formula & space group & system & functional & result \\
\hline
MoO$_3$ & Pc, monoclinic & temperature: 900, bands: hse06, carriers: electrons, doping: 19 & AMSET without the carriers' screening of phonons (r2SCAN's bands fitted to HSE06's, with spin-orbit coupling) & electron mobility at 900 K (AMSET) 2 cm² V⁻¹ s⁻¹; AMSET electron mobility along the second-best axis at 900 K 2 cm² V⁻¹ s⁻¹; polar optical phonon (POP) fraction of intrinsic electron scattering at 900 K 65 %; electron POP scattering rate at 900 K (undoped crystal) 524.4 per ps; μ$_n$ from AMSET at 900 K and 10¹⁹ electrons/cm³ 2 cm² V⁻¹ s⁻¹; n-type electrical conductivity from AMSET at a carrier density of 10¹⁹ cm⁻³ and T = 900 K 2 S/cm \\
LiMoO$_2$ & P$\bar{1}$, triclinic & temperature: 900, bands: hse06, carriers: electrons, doping: 19 & AMSET without the carriers' screening of phonons (r2SCAN's bands fitted to HSE06's, with spin-orbit coupling) & electron mobility at 900 K (AMSET) 3 cm² V⁻¹ s⁻¹; AMSET electron mobility along the second-best axis at 900 K 2 cm² V⁻¹ s⁻¹; polar optical phonon (POP) fraction of intrinsic electron scattering at 900 K 96 %; electron POP scattering rate at 900 K (undoped crystal) 384.8 per ps; μ$_n$ from AMSET at 900 K and 10¹⁹ electrons/cm³ 3 cm² V⁻¹ s⁻¹; n-type electrical conductivity from AMSET at a carrier density of 10¹⁹ cm⁻³ and T = 900 K 4 S/cm \\
rock-salt ScN & Fm-3m & - & AMSET without the carriers' screening of phonons (r2SCAN's bands fitted to HSE06's, with spin-orbit coupling) & electron mobility at 900 K (AMSET) 47 cm² V⁻¹ s⁻¹; maximum n-type power factor at 900 K (AMSET) 24.7 μW/(cm K²); AMSET thermopower at n = 10¹⁹ cm⁻³ and T = 900 K -360 uV/K; maximum figure of merit zT under electron doping at 900 K using an assumed lattice thermal conductivity 1.05; AMSET electron mobility along the second-best axis at 900 K 47 cm² V⁻¹ s⁻¹; electron POP scattering rate at 900 K (undoped crystal) 129.6 per ps \\
KBaYWO$_6$ & F$\bar{4}$3m, cubic & temperature: 900, bands: hse06, carriers: electrons, doping: 19 & AMSET without the carriers' screening of phonons (r2SCAN's bands fitted to HSE06's, with spin-orbit coupling) & electron mobility at 900 K (AMSET) 3 cm² V⁻¹ s⁻¹; AMSET electron mobility along the second-best axis at 900 K 3 cm² V⁻¹ s⁻¹; polar optical phonon (POP) fraction of intrinsic electron scattering at 900 K 100 %; electron POP scattering rate at 900 K (undoped crystal) 760.6 per ps; μ$_n$ from AMSET at 900 K and 10¹⁹ electrons/cm³ 3 cm² V⁻¹ s⁻¹; n-type electrical conductivity from AMSET at a carrier density of 10¹⁹ cm⁻³ and T = 900 K 4 S/cm \\